Ir<sub>4</sub>LaGe<sub>6</sub>, film, in (001) orientation,, about 9 Å thick, orientation given in the ordered crystal's axes, with lead in place of the outermost germanium / HSE06 / theoretical band-gap energy: 0.0 eV
PbB2Se4 (space group I422), (100) surface, 11.1 Å film / HISS+SOC / theoretical band-gap energy: 1.7 eV
Co2GaGe (space group Fm-3m), (110) surface, 6.1 Å film / HSE12s / theoretical band-gap energy: 0.0 eV
MgCa<sub>5</sub>Te<sub>5</sub>S (space group Cm, No. 8) / PBEsol / theoretical band-gap energy: 1.4 eV